DFT results

1. RbSrBiF6 (No. 156): a learned potential, on a structure that the potential relaxed and DFT didn't equilibrium volume V0 from ML force field relaxation only (no DFT relaxation) 17.54 Å³/atom, E_f (MLIP energy and geometry, not DFT-relaxed) -3.090 eV per atom, MLIP energy above competing phases (MLIP-relaxed structure, no DFT relaxation) 77 meV per atom
2. zinc blende AlSb: r²SCAN r2SCAN-calculated ε_inf 10.15 [observed: electronic permittivity 10.24 (zincblende, from refractive index)]